First-principles data

When intermetallic In6Ga2Bi in C2/m is calculated with r2SCAN meta-GGA, the nearest-neighbour In–Ga distance is 2.87 Å and the nearest-neighbour Ga–Bi distance is 3.21 Å.
When intermetallic Ta2AuAl in Pmmm is calculated with r2SCAN meta-GGA, the first-neighbor distance r(Ta–Ta) is 2.70 Å and the nearest-neighbour Au–Al distance is 2.78 Å.